Simulation summary

Q: What does PBEsol give for the scandium aluminum nitride Sc5AlN6 (space group P-6m2)?
A: The density is 3.676 g/cm³, the mean distance to the nearest neighbour is 2.098 Å, the lattice constant a is 3.647 Å, the lattice constant c is 13.17 Å and the mean distance from the Sc site to its 4 nearest neighbours is 2.126 Å.